Calculated properties

Sr3AgPtO6 [R-3c] by r2SCAN => largest spin magnetic moment in an atom-centered sphere 0.17 μB
Ti₃FeAl₃Si₂ [P-62m] by r2SCAN => largest spin magnetic moment in an atom-centered sphere 1.18 μB
Fe₃O₂(O₂)₃ [R-3m] by r2SCAN+U => largest spin magnetic moment in an atom-centered sphere 3.86 μB
VCr₂C₂ [Cmcm] by r2SCAN => largest spin magnetic moment in an atom-centered sphere 1.83 μB, total energy of the lowest non-AM ordering minus that of the lowest AM ordering -140 meV per magnetic atom
Tl3CeSb2Te6 [C2/m] by r2SCAN+rVV10 => largest spin magnetic moment in an atom-centered sphere 1.05 μB
NiCo₃Cr₈S₁₆ [R3m] by r2SCAN => largest spin magnetic moment in an atom-centered sphere 2.71 μB
Nb₂FeRu₅B₂ [P4/mbm] by r2SCAN => largest spin magnetic moment in an atom-centered sphere 3.22 μB, average spin splitting in the highest 1 eV of occupied states 0.018 eV, average spin splitting in the lowest 1 eV of unoccupied states 0.014 eV, maximum spin polarisation of the current 0.0 %, total energy of the lowest non-AM ordering minus that of the lowest AM ordering 12 meV per magnetic atom
RaFeN3 [Cmcm] by r2SCAN => largest spin magnetic moment in an atom-centered sphere 2.51 μB
UCr₄C₄ [I4/m] by r2SCAN => largest spin magnetic moment in an atom-centered sphere 1.46 μB
La₂FeB₁₀ [Pbam] by r2SCAN => largest spin magnetic moment in an atom-centered sphere 1.20 μB, total energy of the lowest non-AM ordering minus that of the lowest AM ordering -18 meV per magnetic atom
AgAuV₂S₄ [P-3m1] by r2SCAN => largest spin magnetic moment in an atom-centered sphere 0.82 μB
MnRh₁₂Ir₃ [P4/mmm] by r2SCAN => largest spin magnetic moment in an atom-centered sphere 3.77 μB